First-principles data

Compound; Space group; Case; Functional; Remark; Result
MgCd2Zn2Se5; R3m; -; GGA-PBEsol; -; "hole effective mass (harmonic mean over directions) 0.273 m₀; modulus of rigidity (Hill average) 18.62 GPa; Hill Young's modulus E_H 50.17 GPa; elastic stiffness coefficient c11 83.42 GPa; elastic stiffness coefficient c12 40.70 GPa"
Rb3AsS4; I-43m; -; HSE; -; hole effective mass (harmonic mean over directions) 1.897 m₀
Cu2CdSiSe3Te; Cm; -; rev-vdW-DF2; doubtful: the gap is so narrow that the bands may be inverted; hole effective mass (harmonic mean over directions) 0.186 m₀
ordered Hf0.25Zr0.75Se2; P1; -; rev-vdW-DF2; -; hole effective mass (harmonic mean over directions) 0.287 m₀
TlTaF6; R-3m; -; r²SCAN; -; hole effective mass (harmonic mean over directions) 1.421 m₀
Ac2SiI2; C2/m; -; TASK; doubtful; hole effective mass (harmonic mean over directions) 0.780 m₀
ZnTe; R-3m; two-dimensional crystal, 3L; rVV10; -; hole effective mass (harmonic mean over directions) 0.200 m₀
MgZnPb4Sn2Se4S4; Pm; -; GGA-PBEsol; doubtful: the gap is so narrow that the bands may be inverted; hole effective mass (harmonic mean over directions) 0.180 m₀
AlBiTaNbO8; P2; -; mBJ; -; "hole effective mass (harmonic mean over directions) 1.140 m₀; median photon energy hν for optical transitions 7.782 eV"
CsRb3Sr4Sb4; I4mm; -; r²SCAN; -; "hole effective mass (harmonic mean over directions) 0.949 m₀; modulus of rigidity (Hill average) 7.11 GPa; Hill Young's modulus E_H 18.64 GPa; enthalpy of mixing ΔH_mix from the P4/nmm end members RbSrSb and CsSrSb 1.365 meV/atom; ν (Hill average) 0.310; speed of sound (longitudinal, polycrystalline) 2.665 km/s"
MgHg2S3; Imm2; -; revTPSS; -; hole effective mass (harmonic mean over directions) 0.258 m₀
Cs3RbRhO4; Cm; -; r²SCAN; doubtful; hole effective mass (harmonic mean over directions) 2.941 m₀
PbCdSnS3; P3m1; -; PBEsol+D3; -; hole effective mass (harmonic mean over directions) 0.447 m₀
Ba2SiS4; Ama2; -; TASK; -; hole effective mass (harmonic mean over directions) 1.431 m₀
Mg2SnGe2O8; C2/m; -; WC; -; hole effective mass (harmonic mean over directions) 2.815 m₀
HfSn3S4Se4; Cm; -; rVV10; doubtful: the gap is so narrow that the bands may be inverted; hole effective mass (harmonic mean over directions) 0.483 m₀